Simulation summary

At the ωB97M-V//r2SCAN+rVV10 level, an inhibitor layer of butanethiol (bound by BuSH → C4H9S* + H*, opening a bond of the surface) on dehydrated surface of amorphous SiO2 bearing strained, exposed Si centers and 1.4 free OH groups per square nanometer (A = 1.45 nm² per cell) (remark: r2SCAN+rVV10 missed its lab check on layers' densities and losses; one more molecule would fit; one patch of a glass that a learned potential made; sensitive to the site; the slab has a lower form) shows a coverage-dependent reaction energy per added molecule (0 to 0.7 molecules per nm²) of -2.71 eV and a coverage-dependent reaction energy per added molecule (0.7 to 1.4 molecules per nm²) of -1.30 eV.
At the LAK on r2SCAN geometries level, an O atom (bonded to 1 In, 1 Ga and 1 Zn; to 2 In, 1 Ga and 1 Zn without the defect; 3.06 Å from the defect) at an O vacancy holding two H (charge 0; as two H on metals; the missing O was bonded to 2 In and 1 Ga; nearest metals Ga at 1.8 Å, In at 2.3 Å, Zn at 2.8 Å, In at 2.9 Å and Zn at 3.5 Å) in a-InGaZnO4 obtained at a quenching rate of 270 K ps⁻¹ (remark: such values missed their lab check; a learned potential made the glass; includes a lasting rearrangement of the glass) shows a C_Q (e²qQ/h) of ¹⁷O of 2.88 MHz.
At the scalar-relativistic ωB97M-V level, a neutral Ne atom interacting with a neutral Ga atom in vacuum (head-on impact, CM-frame energies, lowest electronic state obtained) (remark: not checked against measurements) shows a distance of closest approach r_0 at E = 1000 eV of 0.4239 Å and a distance of closest approach r_0 at E = 3000 eV of 0.2782 Å.
At the harmonic transition-state theory on r2SCAN+rVV10//rev-vdW-DF2 level, HCOOH* dissociation to CHOH* and O* on the Ru(0001) surface with 1.3 preadsorbed EtCp ligands per nm² (in-plane cell area 1.59 nm²) (remark: the same calculation in rev-vdW-DF2 missed its lab check on clean surfaces' barriers; an adsorbed state may be short-lived) shows a log10(k_rev/s⁻¹) at 300 °C, per site at unit coverages of 1.6.